First-principles data

Task: estimate the PET-OMat-S (machine-learned potential) result for tetragonal MoW3Ge4Si4 [I4mm].
Answer: E_form -0.1 eV atom⁻¹

Q: What does MS2 give for cubic Li2TaNbO6 [Fm-3m] (remark: doubtful: it includes the strain energy of another functional's geometry)?
A: The E_form is -2.5 eV atom⁻¹.

Task: estimate the DFT-PBEsol result for rhombohedral InAlO3 [R-3c].
Answer: E_form -2.3 eV atom⁻¹

Q: What does SevenNet-0+D3(BJ) (machine-learned potential) give for orthorhombic Y3NbO7 [Cmcm]?
A: The E_form is -3.4 eV atom⁻¹.

Q: What does DFT-PBEsol give for tetragonal GeCSi6O16 [P-4]?
A: The E_form is -2.5 eV atom⁻¹.

Q: What does DFT-PBEsol give for orthorhombic Co4HfZrSiGe3 [Amm2]?
A: The E_form is -0.6 eV atom⁻¹.

Q: What does MACE-MPA-0 (machine-learned potential) give for orthorhombic BaSrTiSnO6 [Pmm2]?
A: The E_form is -2.8 eV atom⁻¹.

Q: What does DFT-r2SCAN give for Sc3In2GaN6 [P3m1] (remark: doubtful: it includes the strain energy of another functional's geometry)?
A: The E_form is -1.1 eV atom⁻¹.

Q: What does PBE+D3 give for a 2D sheet of monoclinic AlCl3 [C2/m] (1 layer) (remark: doubtful: it includes the strain energy of another functional's geometry)?
A: The E_form is -1.6 eV atom⁻¹.

Task: estimate the PBE+D3(BJ) result for trigonal In3Ga9TeSe2S9 [P31m].
Answer: E_form -0.6 eV atom⁻¹

Task: estimate the DFT-PBE result for NiPdPt4Ge3 [Pm].
Answer: E_form -0.4 eV atom⁻¹

Task: estimate the DFT-r2SCAN result for HfZr2Ti3N6 [C2/m].
Answer: E_form -1.9 eV atom⁻¹

Q: What does PET-MAD-S 1.6 (machine-learned potential) give for orthorhombic SnGeSc4Te8 [C222]?
A: The E_form is -1.0 eV atom⁻¹.

Q: What does PET-MAD-S 1.6 (machine-learned potential) give for monoclinic CaAl2C2 [P2/m]?
A: The E_form is 0.1 eV atom⁻¹.

Q: What does PBE+D3(BJ) give for Bi2ZnS4 [I-42d] (remark: doubtful: it includes the strain energy of another functional's geometry)?
A: The E_form is -0.5 eV atom⁻¹.

Task: estimate the DFT-r2SCAN result for rhombohedral InGaSbBi [R3m] (remark: doubtful).
Answer: E_form -0.1 eV atom⁻¹

Q: What does DFT (LDA) give for a 2D sheet of 4H-SnS2 (1 layer) (remark: doubtful: it includes the strain energy of another functional's geometry)?
A: The E_form is -0.5 eV atom⁻¹.

Task: estimate the MACE-MPA-0 (machine-learned potential) result for rhombohedral TaNbFe4Al2 [R-3m].
Answer: E_form -0.4 eV atom⁻¹

Q: What does PET-OMat-S (machine-learned potential) give for rhombohedral GeSb2STe3 [R3m] (remark: doubtful: it includes the strain energy of another functional's geometry)?
A: The E_form is -0.1 eV atom⁻¹.

Task: estimate the SevenNet-l3i5 (machine-learned potential) result for monoclinic Si2CO6 [C2].
Answer: E_form -2.1 eV atom⁻¹

Q: What does SevenNet-0+D3(BJ) (machine-learned potential) give for monoclinic Li3PSe3S [Cm]?
A: The E_form is -0.8 eV atom⁻¹.

Q: What does DFT (LDA) give for a 2D sheet of rhombohedral Sb2SeTe2 [R-3m] (1 layer)?
A: The E_form is -0.1 eV atom⁻¹.

Task: estimate the DFT-r2SCAN result for η-AuSn4 [Ccce] (remark: doubtful: it includes the strain energy of another functional's geometry).
Answer: E_form 0.0 eV atom⁻¹
As measured, AuSn4 (phase not stated) has a formation enthalpy of -9.25 kcal/mol, or -0.0802 eV/atom (298.15 K).

Task: estimate the r²SCAN+rVV10 result for orthorhombic NiSb2 [Pnnm].
Answer: E_form -0.2 eV atom⁻¹
Measurements on NiSb2 (Pnnm) find a formation enthalpy of -74.1 kJ/mol, or -0.256 eV/atom (ε).

Q: What does PW91 give for low quartz (SiO2) (remark: doubtful: it includes the strain energy of another functional's geometry)?
A: The E_form is -2.7 eV atom⁻¹.
In the lab, it shows a formation enthalpy of -911 kJ/mol (α quartz, 298.15 K).

Q: What does SevenNet-0 (machine-learned potential) give for orthorhombic perovskite NaSbO3?
A: The E_form is -1.6 eV atom⁻¹.

Task: estimate the MS2 result for a sheet of SnGeSe4 (remark: doubtful: it includes the strain energy of another functional's geometry).
Answer: E_form -0.3 eV atom⁻¹

Task: estimate the DFT (LDA) result for a 2D sheet of monoclinic HfZrTiSe6 [Cm] (1 layer) (remark: doubtful: it includes the strain energy of another functional's geometry).
Answer: E_form -1.2 eV atom⁻¹

Q: What does DFT (LDA) give for orthorhombic PdWO4 [Cmmm] (remark: doubtful: it includes the strain energy of another functional's geometry)?
A: The E_form is -1.7 eV atom⁻¹.

Task: estimate the PET-MAD-S 1.6 (machine-learned potential) result for CaMgF4 [Cmmm].
Answer: E_form -4.0 eV atom⁻¹

Q: What does SevenNet-l3i5 (machine-learned potential) give for B6As2PSb3 [P31m]?
A: The E_form is 0.2 eV atom⁻¹.

Task: estimate the DFT-r2SCAN result for triclinic In5GaAs2P4 [P1].
Answer: E_form -0.4 eV atom⁻¹